Q: What does DFT (r2SCAN) give for cubic ScVFe4 [F-43m, cubic] (remark: doubtful)?
A: The cell parameter a is 6.910 Å.

Task: estimate the DFT (r2SCAN) result for an In atom occupying an Al lattice site (In(Al)) in hexagonal ZrNbAlC [P63mc, hexagonal] (1 in 8).
Answer: cell parameter a 3.199 Å, c 14.41 Å, ⟨dNN⟩ (dopant site, 12-fold coordination) 3.104 Å and volumetric strain based on volume per atom 0.909 %

Task: estimate the DFT (r2SCAN) result for an Al atom occupying a Ge lattice site (Al(Ge)) in tetragonal Ru4Zn2GaGe [P4/mmm, tetragonal] (1 in 4).
Answer: cell parameter a 4.230 Å, c 5.983 Å, ⟨dNN⟩ (dopant site, 8-fold coordination) 2.616 Å and volumetric strain based on volume per atom 0.026 %

Q: What does DFT (PBEsol) give for MnCoB2 [Pmc21]?
A: The cell parameter a is 2.998 Å, the lattice parameter b is 3.952 Å and the c is 5.276 Å.

Q: What does DFT (PBEsol) give for triclinic Cr5NiS8 [P-1, triclinic] (remark: not the ground state)?
A: The cell parameter a is 6.196 Å, the lattice parameter b is 6.317 Å, the c is 6.724 Å, the mass per unit volume is 4.612 g/cm^3, the mean nearest-neighbour distance is 2.319 Å and the shortest nearest-neighbor distance is 2.293 Å.

Task: estimate the DFT (r2SCAN) result for a P atom occupying a C lattice site (P(C)) in Zr3AlC2 MAX phase [P63/mmc, hexagonal] (1 in 12).
Answer: cell parameter a 3.366 Å, c 19.95 Å, ⟨dNN⟩ (dopant site, 6-fold coordination) 2.481 Å and volumetric strain based on volume per atom 1.889 %

Task: estimate the DFT (r2SCAN) result for a P atom occupying a C lattice site (P(C)) (site 2 of 4) in monoclinic Hf5Ti2C7 [C2/m, monoclinic] (1 in 21).
Answer: cell parameter a 5.631 Å, lattice parameter b 3.250 Å, c 18.59 Å, ⟨dNN⟩ (dopant site, 6-fold coordination) 2.457 Å and volumetric strain based on volume per atom 2.079 %

Q: What does hybrid DFT (HSE06) give for monoclinic GeSi4O10 [Cm, monoclinic]?
A: The cell parameter a is 13.97 Å, the lattice parameter b is 7.276 Å and the c is 7.261 Å.